Calculated properties

Zr2Si in I4/mcm was studied in HSEsol, where its mean density of states in a window of roughly ±0.4 eV centred on E_F equals 0.383 states/eV per atom.

Within r2SCAN+D3(BJ), substitutional Se on the S site (Se_S) (site 1 of 4) in Mo2TaZrS8 in P-6m2 (1 in 32) is found to have a cell parameter a of 3.304 Å, a unit cell dimension c of 24.63 Å, a ⟨d_NN⟩ (dopant site, 3-fold coordination) of 2.643 Å and a relative change in volume per atom of 0.439 %.

Within HSE06, a (010)-oriented film of Rh2Sc7Se2 (about 14 Å thick (on the ordered crystal's own axes), with Co for the outermost Rh) is found to have a net magnetic moment μ of 0.08 μB per atom.

Within r2SCAN, substitutional Li on the Ag site (Li_Ag) in AlAgS2 in P3m1 (1 in 9) is found to have a substitutional energy of -2.10 eV.

CrZrB(001) surface in P4/nmm (6.7 Å film) was studied in SCAN+rVV10, where its mean density of states in a window of roughly ±0.2 eV centred on E_F equals 0.784 states/eV per atom.

Within PBEsol, a (110)-oriented film of Ag5Zr3 (about 7 Å thick) is found to have a work function φ of 4.21 eV.

A neutral vacancy on the Mg sublattice (V_Mg) in ordered Rb0.5Na0.5MgBi in P4mm (24-atom cell) was studied in mBEEF (remark: doubtful), where its net spin magnetization integrated over the cell equals 0.403 Bohr magnetons and its maximum spin magnetic moment on a single atom equals 0.042 Bohr magnetons.

ordered AlP0.25As0.25Sb0.5 in Amm2 was studied in r2SCAN, where its cell parameter a equals 4.153 Å, its unit-cell parameter b equals 8.301 Å and its unit cell dimension c equals 11.77 Å.

Hg2MgTe3(100) surface in Cmc21 (6.9 Å film) was studied in TM (remark: doubtful: it includes the strain energy of another functional's geometry), where its specific surface energy equals 0.16 J/m2.

Within HSE06, substitutional Hf on the Ta site (Hf_Ta) in wolframite-type TaScO4 (12.5% Hf) is found to have a calculated widest band gap in the vicinity of the Fermi level of 4.878 eV, a calculated energy of the lowest unoccupied state relative to the highest occupied state of 0.447 eV, a net spin magnetization integrated over the cell of 1 Bohr magnetons and a maximum spin magnetic moment on a single atom of 0.392 Bohr magnetons.

A (001) film of Ti2Rh3 (about 8 Å thick, with Co for the outermost Rh) was studied in LDA (remark: doubtful), where its work function φ equals 4.66 eV.

The (010) surface of Pd2Cu3Ga8 in Cmmm (6.1 Å film) was studied in r2SCAN+SOC, where its work function φ equals 4.54 eV.

Within LDA, NaSi3Ge3 in Cmc21 is found to have a calculated bandgap of 0.00 eV.

Al2Rh2Sr(100) surface in P4/nmm (8.6 Å film) was studied in r2SCAN, where its mean density of states in a window of roughly ±0.2 eV centred on E_F equals 0.488 states/eV per atom.

A neutral vacancy on the Cd sublattice (V_Cd) (site 2 of 2) in ordered Cd0.5Zn0.5S in Cm (32-atom cell) was studied in r2SCAN (remark: doubtful: the moment doesn't fit the electron count, so bands are partly filled on this k-mesh), where its net spin magnetization integrated over the cell equals 1.749 Bohr magnetons and its maximum spin magnetic moment on a single atom equals 0.246 Bohr magnetons.

Within PBEsol0, a neutral vacancy on the Al sublattice (V_Al) (next to 1 As and 3 Sb) in ordered In0.5Al0.5As0.25Sb0.75 in P3m1 (32-atom cell) (remark: doubtful) is found to have a net spin magnetization integrated over the cell of 0.500 Bohr magnetons and a maximum spin magnetic moment on a single atom of 0.071 Bohr magnetons.

Within PBEsol, substitutional Mg on the Sn site (Mg_Sn) in fluorite-type Sn2Pt (1 in 16) is found to have a mean density of states in a window of roughly ±0.4 eV centred on E_F of 0.316 states/eV per atom.

Within PBEsol, a neutral vacancy on the Te sublattice (V_Te) in ZnFr2Te2 in C2/c (30-atom cell) is found to have a calculated widest band gap in the vicinity of the Fermi level of 1.232 eV and a calculated energy of the lowest unoccupied state relative to the highest occupied state of 1.232 eV.

Within HSE06+D3(BJ), TaSnS4 in C2/m (remark: doubtful: it includes the strain energy of another functional's geometry) is found to have an E_form of -0.82 eV per atom.

AlRu3Ta4(110) surface in P4/mmm (6.3 Å film) was studied in HSEsol, where its work function φ equals 4.55 eV.

Substitutional F on the N site (F_N) (site 4 of 4) in Nb6TaC3N4 in Cm (1 in 12) was studied in PBEsol, where its mean density of states in a window of roughly ±0.4 eV centred on E_F equals 0.419 states/eV per atom.

Y3Sb2S(10-10) surface in P-3m1 (10.8 Å film) was studied in HSE03, where its work function φ equals 3.40 eV.

Within LDA, SnTiZr(001) surface in I4/mmm (7.8 Å film) (remark: doubtful: it includes the strain energy of another functional's geometry) is found to have a specific surface energy of 1.48 J/m2.

ordered Hf0.125Ti0.875N in C2/m was studied in r2SCAN, where its mean density of states in a window of roughly ±0.4 eV centred on E_F equals 0.414 states/eV per atom.